DFT results

When CaCoF4 in I41/a is calculated with DFT (LDA), the largest spin moment on one atom is 2.737 μB.